Calculated properties

With DFT-HSE06, we obtain for an O atom (bonded to 2 Si at 1.62 Å with an angle of 156°; 5.4 Å into the amorphous SiO2 from the interface) in a stack of SiO2 on Si(111) (model 2) (remark: one small model of the interface) an IAO partial charge on O in the ground state of -0.92 e.
With DFT-HSE06, we obtain for an O atom (bonded to 3 Hf at 2.04 to 2.19 Å; 1.8 Å into the orthorhombic HfO2 from the interface) in a stack of orthorhombic HfO2(100) on amorphous SiO2 (remark: one small model of the interface) an IAO partial charge on O in the ground state of -0.79 e.
Calculations on an O atom (bonded to 3 Si at 1.77 to 1.96 Å; 2.0 Å from the defect's centre; 1.0 Å into the amorphous SiO2 from the Si/SiO2 interface at the channel's upper face) at a Si dangling bond (backed by three Si, a centre of the Pb family) (charge +1; 0.5 Å into the Si from the Si/SiO2 interface at the channel's upper face) in a stack of HfO2 on SiO2/Si(110) with DFT-HSE06 (remark: one small model of the interface) yield an IAO partial charge on O in the ground state of -0.82 e.